Calculated properties

Compound & Case & Functional & Remark & Result \\
\hline
Ag impurity at the Σ7 (321)[$\bar{1}$11] symmetric tilt grain boundary of face-centered cubic Ir & solute on the Ir site 0.5 Å away from the interface plane, boundary area of 0.83 nm² per solute atom & r²SCAN & this method missed its lab check & segregation energy from a substitutional site in bulk Ir (negative if bound) -0.04 eV \\
Pd at the Ir(111)/TiN(111) coincidence interface with Ti-terminated TiN & 1 solute per 1.02 nm², 16:13 surface unit cell match, twist angle 13.9°, TiN strain 0.8% and 0.8% & RPBE & not checked against measurements; an idealized interface, with no sites tried inside the TiN & segregation energy from a substitutional site in bulk Ir (negative if bound) (most stable site) -0.25 eV \\
W at the Ir(111)/N-terminated wurtzite AlN(000$\bar{1}$) coincidence interface & lowest-energy interstitial position, area per solute 0.77 nm², commensurate at 4:3 surface cells, twist angle of 30°, in-plane strains of 1% and 1% in AlN & r²SCAN & not checked against measurements; an idealized interface, with no sites tried inside the AlN & segregation energy from a substitutional site in bulk Ir (negative if bound) 0.41 eV \\